Computed values

## GaAl2P3 in P3m1, (11-20) surface, 7.7 Å film
GGA-PBE results
electron affinity: 4.33 eV

## Nd2O2Te in I4/mmm, (101) surface, 3.8 Å film
GGA-PBEsol results
electron affinity: 2.98 eV

## PbSnSSe in R3m, #160, (11-20) slab, 10.5 Å film
HSE results
electron affinity: 3.81 eV

## ordered Mg0.5Zn0.5Te in Pmn21, #31, (100) slab, 8.9 Å film
GGA-PBE results
electron affinity: 3.30 eV

## InGa2PAs2 in P3m1, #156, (11-20) slab, 6.2 Å film
r²SCAN results
electron affinity: 4.66 eV

## CdBr2, indium atom occupying a cadmium lattice site in a sheet, 1 in 12
r²SCAN results
electron affinity: 4.81 eV

## KAgBr2 in P-3m1, (10-10) surface, 7.3 Å film
r²SCAN results
electron affinity: 2.82 eV

## orthorhombic tridymite (SiO2) in C2221, (110) surface, 8.8 Å film
GGA-PBE results
electron affinity: 4.46 eV
observed: SiO2 (amorphous): electron affinity 0.9 eV (298 K)

## BN in P-6m2, #187, nanosheet, 4 layers
rev-vdW-DF2 results
remark: doubtful
electron affinity: 1.75 eV
observed: BN (cubic, F-43m): electron affinity -0.3 eV

## CdGePAs in R3m, (11-20) surface, 10.2 Å film
r²SCAN results
electron affinity: 4.75 eV

## SnPbO2 in P4/nmm, sheet, 4 layers
HSE06@PBE results
electron affinity: 3.73 eV

## ordered InBr0.25Cl0.75, nanosheet
GGA-PBEsol results
electron affinity: 2.59 eV

## hexagonal La2O3 in P-3m1, (0001) surface, 12.4 Å film
GGA-PBE results
electron affinity: 1.51 eV
observed: La2O3 (P-3m1): electron affinity 1.9 eV

## ordered Al0.75Ga0.25N, nanosheet
HSE results
electron affinity: 2.13 eV

## sphalerite-type CdSe, (110) slab, 17.2 Å film
LDA results
electron affinity: 5.01 eV
observed: CdSe (hexagonal, P63mc): electron affinity 4.95 eV

## BiSbTe3 in C2/m, #12, nanosheet, 2 layers
PBE+D3(BJ) results
electron affinity: 4.35 eV